Simulation summary

| Formula | Symmetry | Functional | Remark | Result |
|---|---|---|---|---|
| palladium gallium sulfide (PdGa<sub>2</sub>S<sub>4</sub>) | C2/m, #12 | r2SCAN+rVV10 | - | net magnetization 0.00 Bohr magnetons per atom |
| lithium cobalt manganese oxide (Li<sub>2</sub>Co<sub>3</sub>MnO<sub>6</sub>) | C2/m, #12 | r2SCAN+U | - | density ρ 5.29 g cm⁻³ |
| Cr<sub>3</sub>CsSe<sub>3</sub>S<sub>2</sub> | P2<sub>1</sub>/m, #11 | GGA-PBE | - | net magnetization 0.00 Bohr magnetons per atom |
| lanthanum nickel oxide (La<sub>2</sub>Ni<sub>2</sub>O<sub>5</sub>) | P4/mmm, #123 | r2SCAN+U | - | net magnetization 0.00 Bohr magnetons per atom |
| ordered CuBr<sub>0.5</sub>Cl<sub>0.5</sub> | P4/nmm, #129 | r2SCAN+rVV10 | - | volume 19.9 Å^3/atom |
| CaGeP2 | I-42d | r2SCAN+rVV10 | - | net magnetization 0.00 Bohr magnetons per atom |
| cesium sodium copper oxide (CsNa<sub>2</sub>CuO<sub>2</sub>) | I4/mmm, #139 | r2SCAN+rVV10 | - | density ρ 4.39 g cm⁻³; formation energy ΔE<sub>cp</sub> relative to the most competing phases -8 meV/atom; cohesive energy 3.39 eV atom⁻¹ |
| potassium lanthanum cobalt phosphide (KLaCo<sub>4</sub>P<sub>4</sub>) | P4/mmm, #123 | r²SCAN | the magnetic order is undecided | net magnetization 0.00 Bohr magnetons per atom |